otherwise H-covered Ge(110), reaction GeCl3* + H* → GeCl2* + HCl(g) (elimination from an adsorbed fragment; the group's Cl leaves with the other site's H) at two bonded surface atoms (Ge-GeCl3 and Ge-H), 1.36 nm² cell
functional: HSE06-D3(BJ)//r2SCAN+rVV10 with a ωB97M-V cluster correction
remark: not checked against measurements
reaction barrier: 2.10 eV
reverse reaction barrier relative to the adsorbed product state: -0.06 eV
overall energy barrier including desorption (largest rise from any state to a later one): 2.41 eV

hydroxylated m-HfO2(-111) with 2.3 terminal OH, 2.3 bridging OH and 2.3 H2O per nm², surface Hf atom (bonded to 7 O; 2.0 Å below the adsorbate-free surface's top heavy atom) beside reacted HF (split into F (on Hf) and H (on O)), θ = 0.76 nm⁻²
functional: r2SCAN ΔSCF on r2SCAN+rVV10 geometries
remark: its lab check passed, but had no case like this; its calibration, in a metal, may not carry over; other products may be lower; less sure for a transition metal in a compound
Hf 4f7/2 binding energy (referenced to the vacuum level of the adsorbate-free surface, calibrated to one measured line): 21.13 eV

TiSi2 (space group #63), vacancy-assisted Rh migration, replacing silicon, paired with a silicon vacancy, axes a < c < b, rich limits from the pure elements or spontaneous vacancy formation, competing compounds not considered
functional: optB86b-vdW on r2SCAN geometries
remark: the same calculation in r2SCAN missed its lab check; diffusion in real samples may be far faster
Q with thermal equilibrium vacancies (Ti-rich limit): 1.26 eV
Q with thermal equilibrium vacancies (Si-rich limit): 2.11 eV

CH–ScSi(010) adsorption system (scandium/silicon surface termination, Miller indices in the c < a < b setting)
functional: r2SCAN+rVV10//rev-vdW-DF2
remark: the same calculation in rev-vdW-DF2 missed its lab check
reaction energy of formation from gaseous CH4 and gaseous H2: 1.43 eV

Co atom inserted into amorphous Ge2As3Se5, q = -1, EF = Eg/2 above the VBM, average of the lowest-energy sites of all cells
functional: HSE06 on r2SCAN geometries
remark: not checked against measurements; a learned potential made the glass; the guest binds to a flaw of the glass in some cells
solution energy relative to an isolated Co atom: -3.25 eV

substitutional La on the Ta site in amorphous Ta50C25N25, mean of the per-site values
functional: r²SCAN
remark: a learned potential made the glass
net Bader charge of La: 1.36 e
atoms-in-molecules (AIM) volume of La: 17.5 Å^3
La magnetic moment: 0 μ_B
shortest La–X distance (X = any atom): 2.36 Å

iron-doped zinc blende AlN, 16.7 at.% on the cation sublattice, zero stress, one Al40Fe8N48 special quasirandom structure (SQS)
functional: r²SCAN
remark: not checked against measurements; an electronic state is unsure
energy relative to the wurtzite phase: 42.1 meV per formula unit

gaseous ZrF4(CO), name: carbonyltetrafluorozirconium
functional: binary-encounter-Bethe (BEB) theory on G0W0 levels//ωB97X-D3(BJ)
remark: not checked against measurements
⟨σ_ion v⟩ for Maxwellian electrons at kT_e = 2 eV: 3e-17 m³/s
⟨σ_ion v⟩ for Maxwellian electrons at kT_e = 3 eV: 5.2e-16 m³/s
⟨σ_ion v⟩ for Maxwellian electrons at kT_e = 5 eV: 6e-15 m³/s
⟨σ_ion v⟩ for Maxwellian electrons at kT_e = 10 eV: 4.7e-14 m³/s

interstitial O in amorphous In-Zn oxide (In:Zn = 1:3), at a site where it rests at charge 0 as a peroxide ion, with O bonded to Zn at 2.01 Å, Zn at 2.09 Å, In at 2.21 Å, and O bonded to Zn at 1.97 Å, In at 2.15 Å, Fermi level at the conduction band minimum, against ½O2
functional: HSE
remark: a learned potential made the glass; not checked against measurements, and a related check on crystals missed; one site in one model
defect formation energy, q = 0: 0.74 eV
defect formation energy, q = -2: -0.17 eV

zinc-blende InP, Be–O defect pair (Be(In)–O(P)), charge 0, C3v symmetry, local vibrational mode: the highest of 8, 2-fold degenerate
functional: HSE06 at r2SCAN's lattice
vibrational wavenumber in the harmonic approximation using a cell with 64 sites and a single k point: 561 cm-1

bare TiO2(101) (anatase), reaction SiCl3* → SiCl2* + Cl* (further dissociation; following Si2Cl6 → SiCl3* + SiCl3*; the grafted Si is bonded to one O of the surface; SiCl3 = trichlorosilyl), surface supercell of 1.16 nm²
functional: r2SCAN+rVV10
remark: other bonds change too
Bader atomic charge Q(Ti) of the reacting atom in the transition-state structure: 2.29 e
Bader atomic charge Q(O) of the reacting atom in the transition-state structure: -1.17 e
Bader atomic charge Q(Si) of the reacting atom in the transition-state structure: 3.05 e
Bader atomic charge Q(Cl) of the reacting atom in the transition-state structure: -0.73 e

rock salt GaN with Li on 2.08% of the cation sites and Hf on 4.17% of the cation sites, stress-free, one quasi-random Ga45Hf2LiN48 cell
functional: HSE06 on r2SCAN+rVV10 geometries
remark: this method missed its lab check
calculated band gap (counting any defect levels): 1.9 eV

Re (space group #194), vacancy-assisted K migration, substitutional on the Re site, paired with V_Re
functional: r²SCAN
remark: not checked against measurements
migration barrier in all three dimensions: 2.51 eV
highest transition-state energy among the impurity hops, referenced to the ground-state impurity–vacancy complex: 2.51 eV

w-AlN, Li–Zn defect pair (Li(Al)–Zn(Al)), charge -1, spin 1, about Cs symmetry, nucleus: N with 3 Al at 1.83 to 1.85 Å and 1 Li at 1.93 Å, 3.41 Å from the atom with the most spin, mean of 2 alike
functional: r2SCAN on HSE06 geometries
remark: in a test radical the isotropic part was over 25% off the all-electron value
a_iso(¹⁴N): 3.04 MHz
¹⁴N anisotropic hyperfine constant b (A∥ = a + 2b): 1.45 MHz

wurtzite GaN (space group #186), Cd–Mn defect pair (Cd(Ga)–Mn(Ga)), charge 0, spin 3/2, about Cs symmetry, nucleus: Cd with 4 N at 2.16 to 2.26 Å, part of the defect, 3.21 Å from the atom with the most spin
functional: HSE
remark: the isotropic part lacks core polarization
A_iso(¹¹¹Cd): -27.5 MHz
b(¹¹¹Cd) [A∥ = a + 2b]: 0.19 MHz

ZB GaAs, Pd-for-Ga substitution (Pd(Ga)), spin-polarized, total moment 2 μB at charge state -1 and 1 μB at charge state -2
functional: r²SCAN
remark: the spin is unsure; such barriers missed their lab check, and real ones can be far lower
classical barrier for electron capture at charge state -1 (configuration-coordinate diagram): 0.02 eV
non-radiative electron-capture barrier by Marcus theory, starting from charge state -1: 0.02 eV
Marcus barrier height for hole trapping at the defect with charge -2: 1.21 eV

HfF4(100) with a single HfF4 unit added, reaction Hf(C2H5)3* + F* + C2H6(g) → Hf(C2H5)4* + HF(g) at the added Hf atom (originally bonded to 6 F), cell area 1.52 nm²
functional: HSE06-D3(BJ)//r2SCAN+rVV10
remark: not checked against measurements
reaction energy of the ligand's uptake: 3.02 eV

ordered GeSe0.25S0.75 (space group #2), C in an interstitial position (C(i)), ordered alloy
functional: r2SCAN+rVV10
minimum C–S interatomic distance in charge state +2: 1.80 Å
minimum C–S interatomic distance in charge state +1: 1.76 Å
minimum C–S interatomic distance in charge state 0: 1.78 Å
minimum C–S interatomic distance in charge state -1: 1.72 Å
minimum C–S interatomic distance in charge state -2: 1.74 Å

4-atom Fe nanocluster on a single-layer 1T-HfS2 nanosheet, most stable configuration found, no reaction with the surface
functional: r2SCAN+rVV10
remark: this method missed its lab check
Eb/n relative to isolated adatoms (positive = attractive): -0.38 eV
reaction energy for cluster(N) → cluster(N−1) + isolated adatom, all adsorbed: -0.36 eV
E/atom above the bulk metal: 1.65 eV
Eb = (E_slab + n E_atom − E_cluster/slab)/n: 3.23 eV

Cl diffusion along the Σ19 (331)[1-10] symmetric tilt grain boundary in fcc Cu
functional: GGA-PBEsol
remark: the same calculation in r2SCAN missed its lab check
E_segr vs the solute in its ground-state site in bulk Cu (<0 = bound): -0.92 eV

gaseous V(iPr)Cl3, name: trichloro(isopropyl)vanadium
functional: G0W0@ωB97X-D3(BJ)//ωB97X-D3(BJ)
remark: not checked against measurements
electron binding energy of occupied level 1, numbered downward from the highest with degenerate levels taken together: 9.2 eV
electron binding energy of occupied level 2, numbered downward from the highest with degenerate levels taken together: 10.1 eV
electron binding energy of occupied level 3, numbered downward from the highest with degenerate levels taken together: 10.2 eV
electron binding energy of occupied level 4, numbered downward from the highest with degenerate levels taken together: 11.4 eV
electron binding energy of occupied level 5, numbered downward from the highest with degenerate levels taken together: 11.9 eV
electron binding energy of occupied level 6, numbered downward from the highest with degenerate levels taken together: 11.9 eV

CuCl(110), reaction Cu(HCOO)* → Cu vacancy + Cu(HCOO)(g) at a top Cu atom (originally bonded to 3 Cl), 1.60 nm² cell
functional: RPBE//r2SCAN+rVV10
remark: not checked against measurements; the whole slab distorted, so it may not be the real surface
etch product desorption energy: 1.34 eV

pre-reaction complex of the gas-phase protolysis SiF2(OH)2 + H2O → SiF(OH)3 + HF, spin singlet
functional: PW6B95-D3(BJ)//ωB97X-D3(BJ)
remark: not checked against measurements
relative enthalpy at 298 K (vs. separated reactants): -28.2 kJ mol⁻¹

W-site Ca in free-standing 2H-WS2 single layer
functional: r2SCAN+rVV10
remark: such values missed their lab check
E(-/0) - E_VBM: 0.93 eV
E_CBM - E(-/0): 1.04 eV
defect level ε(0/-1) with respect to the vacuum level: -5.02 eV
E(2-/-) - E_VBM: 1.89 eV
E_CBM - E(2-/-): 0.08 eV
defect level ε(-1/-2) with respect to the vacuum level: -4.06 eV